Q: What does GW (G0W0@PBE) give for β-GaCo (+1.2% uniaxial strain along [001])?
A: The computed band gap is 0.00 eV.

Q: What does GW (G0W0@PBE) give for C7H3F2N [P21/m] (at 2 GPa)?
A: The computed band gap is 5.49 eV.

Q: What does PBEsol give for MnCr4AgSe8 [F-43m] (-2.4% biaxial strain in the (001) plane, other dimensions held)?
A: The computed band gap is 0.00 eV.

Q: What does PBEsol give for Al2Cu4Y [I4/mmm] (-2.4% biaxial strain in the (001) plane)?
A: The computed band gap is 0.00 eV.

Task: estimate the r2SCAN result for BiZnK [P4/nmm].
Answer: computed band gap 0.00 eV

Q: What does HSE06 give for ZrTb3As4 [Cmmm]?
A: The computed band gap is 0.00 eV.

Task: estimate the HSE06 result for Hf2C [P-3m1] (on the lattice of Ta2C).
Answer: computed band gap 0.00 eV

Q: What does evGW0@r2SCAN give for ordered Al0.8Ga0.2P0.6As0.4 [Cm]?
A: The computed band gap is 1.92 eV.

Task: estimate the HSEsol result for Zn3CuS4 [P-43m].
Answer: computed band gap 0.00 eV

Task: estimate the PBEsol result for ZnAg2Hf2F14 [C2/m].
Answer: computed band gap 0.28 eV

Q: What does HSE06 give for W6Si3C2N [P2] (+1% biaxial strain in the (001) plane)?
A: The computed band gap is 0.00 eV.

Task: estimate the DD-r2SCANH result for thiourea phase V (CH4N2S) (at 2 GPa).
Answer: computed band gap 5.68 eV

Task: estimate the LDA+U result for La3MnAlS7 [P63] (spins alternating (0001) planes).
Answer: computed band gap 2.03 eV

Task: estimate the PBEsol result for Al2Ga3In2P7 [R3m] (+0.75% uniaxial strain along [1-100]).
Answer: computed band gap 1.00 eV

Task: estimate the r2SCAN result for MgCaO4 [R-3] (P-1 order with 50% unlike pairs).
Answer: computed band gap 3.84 eV

Task: estimate the HSE06 result for In2Ta2C [R-3m].
Answer: computed band gap 0.00 eV